Simulation summary

When Zr2In (space group I4/mmm) is calculated with PET-OMAD-S (machine-learned potential), the lowest optical phonon at the zone centre (negative if imaginary) is 105.6 cm⁻¹.

We ran r2SCAN on BaRhCoAs<sub>2</sub> (space group #119) and found that its density of states within about 0.2 eV of the Fermi level is 0.767 states/eV per atom.